Simulation summary

In2AuIrMg4 (No. 187) | HSE (remark: without LO-TO splitting) | top optical phonon 300 cm⁻¹
W3TaSi8 (No. 12) | PET-OMAD-S (machine-learned potential) (remark: without LO-TO splitting) | top optical phonon 408 cm⁻¹
In3NaAs2Se2 (No. 115) | SG4 (remark: without LO-TO splitting) | top optical phonon 229 cm⁻¹
In5AgAuCo5 (No. 8) | SevenNet-l3i5 (machine-learned potential) (remark: without LO-TO splitting) | top optical phonon 295 cm⁻¹
CoPd2ZrSi4 (No. 6) | MACE-MPA-0 (machine-learned potential) (remark: doubtful: it relaxed to a cell whose proportions differ from the given one's by over 8%; without LO-TO splitting) | top optical phonon 376 cm⁻¹
Cu8Si (I4/mmm) | PET-OMAD-S (machine-learned potential) (remark: without LO-TO splitting) | top optical phonon 269 cm⁻¹
In3Co4Mg (No. 123) | rVV10 (remark: without LO-TO splitting) | top optical phonon 281 cm⁻¹
AlPtPdHf (No. 216) | GGA-PBEsol (remark: without LO-TO splitting) | top optical phonon 236 cm⁻¹
Cd2Be2Se3Te (No. 5) | GGA-PBEsol (remark: without LO-TO splitting) | top optical phonon 493 cm⁻¹
AlLiS2 (No. 122) | r²SCAN (remark: without LO-TO splitting) | top optical phonon 439 cm⁻¹
CdTiGa2 (P4/mmm) | PET-MAD-S 1.6 (machine-learned potential) (remark: without LO-TO splitting) | top optical phonon 232 cm⁻¹
C8H9NSe (No. 2), at 1.5 GPa | HSE06+D3(BJ) (remark: without LO-TO splitting) | top optical phonon 3277 cm⁻¹